Simulation summary

- surface-bound H atom on the Si-terminated TaSi2(10-12) slab, lowest-energy site at a coverage of 1.0 H/nm²: RPBE on rescaled rev-vdW-DF2 geometries (remark: the same calculation in rev-vdW-DF2 missed its lab check on pure metals) ΔE_ads for ½ H2(g) + * → H* (negative if exothermic) -0.21 eV